First-principles data

rhombohedral ordered Hg0.5Zn0.5Se0.5S0.5 [R3m], holes | HSE06 + SOC | peak thermoelectric power factor per relaxation time at 300 K 10 ×10¹⁰ W/(m K² s) | peak thermoelectric power factor per relaxation time at 600 K 34 ×10¹⁰ W/(m K² s) | peak thermoelectric power factor per relaxation time at 900 K 63 ×10¹⁰ W/(m K² s)
monoclinic CuCr4O12 [C2] | r2SCAN+U | net magnetic moment μ 0.1 μB/atom
Hf2Ni [I4/mcm] | r2SCAN | linear strain along a (%) per 1% increase in volume 0.26 | percent change in lattice parameter c per 1% change in volume 0.48
Ba3Zr2S7 [I4/mmm] | HSE06 + SOC | thermoelectric power of the undoped crystal parallel to the a axis at 600 K -910 μV K⁻¹ | thermoelectric power of the undoped crystal parallel to the a axis at 900 K -608 μV K⁻¹ | undoped c-axis Seebeck coefficient at 600 K 1258 μV K⁻¹ | undoped c-axis Seebeck coefficient at 900 K 921 μV K⁻¹
monoclinic BaAg2GeSe3S [Cm] | r2SCAN and r2SCAN+rVV10 (remark: has imaginary modes) | ε_inf 6.90 | RI 2.63 | birefringence δ 0.288 | normal-incidence reflectance below the band gap 0.201 | electronic polarizability volume 32.3 Å³ per formula unit | highest polar LO phonon frequency 393 cm^-1
triclinic Mg2V2O7 [P-1] | r2SCAN | average phonon frequency of the Mg atoms 299 cm^-1 | average phonon frequency of the V atoms 405 cm^-1 | average phonon frequency of the O atoms 446 cm^-1
triclinic VCl3 [P-1] | r2SCAN+U+rVV10 | rms vibrational amplitude of V in the a direction at 298 K 0.103 Å | rms vibrational amplitude of V in the b direction at 298 K 0.103 Å | rms vibrational amplitude of vanadium in the c direction at 298 K 0.125 Å | rms vibrational amplitude of Cl in the a direction at 298 K 0.126 Å | rms vibrational amplitude of Cl in the b direction at 298 K 0.126 Å | rms vibrational amplitude of chlorine in the c direction at 298 K 0.137 Å
monoclinic BaCuN [C2/c] | r2SCAN + SOC (remark: The undoped crystal's own electrons and holes change the coefficient by 10 μV/K or more up to 10²⁰ per cm³ at 300 K, up to 10²⁰ at 600 K and up to 10²¹ at 900 K, and the second set's often at heavier doping and lower temperature too. Those values, of which some even have their sign reversed, hang on the gap, and on giving electrons and holes the same relaxation time. r2SCAN can close a real gap. HSE06 gives these bands a gap of 0.55 eV) | undoped conductivity σ divided by scattering time τ at 300 K 1.8 ×10¹⁸ per Ω m s | undoped conductivity σ divided by scattering time τ at 600 K 4.1 ×10¹⁸ per Ω m s | undoped conductivity σ divided by scattering time τ at 900 K 6.9 ×10¹⁸ per Ω m s
La2Zr2O5S2 [I4/mmm], at 600 K | r2SCAN | κ_L along a 4.6 W m⁻¹ K⁻¹ | LTC along the b-axis 4.6 W m⁻¹ K⁻¹ | LTC along the c-axis 2.2 W m⁻¹ K⁻¹
InGaO3 II, at 600 K | r2SCAN | lattice thermal conductivity 10 W m⁻¹ K⁻¹ | phonon thermal conductivity of the isotopically pure crystal 10 W m⁻¹ K⁻¹ | polycrystalline lattice thermal conductivity (100 nm grain size) 6.6 W m⁻¹ K⁻¹ | lattice thermal diffusivity 3.1 mm²/s | volumetric heat capacity at constant volume 3.35 MJ/(m³ K) | heat-capacity-weighted anharmonic linewidth-to-frequency ratio in percent 3.5
Ca2Mg(CO3)3 [P31c] | r2SCAN | highest phonon frequency ω_max 1581 cm^-1 | maximum ω_LO(Γ) 1581 cm^-1 | arithmetic mean of the phonon frequencies 561 cm^-1 | Debye temperature from the first moment of the phonon density of states 1076 K | largest phonon DOS gap 314 cm^-1 | zero-point energy correction 104.3 meV per atom
thortveitite (Sc2Si2O7) [C2/m], O 1s core level | HSE06 | electron binding energy with the valence band edge E_v taken as zero 527.05 eV
tetragonal NiScON [P4/mmm] | r2SCAN | average on-site force constant of Ni 134 N/m | average on-site force constant of Sc 246 N/m | average on-site force constant of O 152 N/m | average on-site force constant of N 217 N/m
tetragonal CuInSiS4 [I-4], at 600 K | r2SCAN | heat-carrier mean free path (median) 67 nm | median heat-carrier speed 2.5 km s⁻¹ | κ-weighted median phonon relaxation time 23 ps
rhombohedral Ag6AlF12 [R-3] | r2SCAN | average on-site force constant of Ag 114 N/m | average on-site force constant of Al 343 N/m | average on-site force constant of F 84 N/m
orthorhombic Li2MgGeO4 [Pmn21] | r2SCAN | one-dimensional r.m.s. amplitude of vibration of lithium atoms at 0 K 0.078 Å | one-dimensional r.m.s. amplitude of vibration of magnesium atoms at 0 K 0.051 Å | one-dimensional r.m.s. amplitude of vibration of germanium atoms at 0 K 0.036 Å | one-dimensional r.m.s. amplitude of vibration of oxygen atoms at 0 K 0.055 Å